Computed values

[GLLB-SC] Fe2OsP8Ru (space group C2/m), +1% axial strain in the [001] direction: calculated band gap = 0.73 eV
[r2SCAN] AsPRb2Zn2 (space group P-6m2), cell parameters taken from K2Zn2PAs: mean distance to the nearest neighbour = 2.750 Å, mean distance from the Rb site to its 12 nearest neighbours = 3.494 Å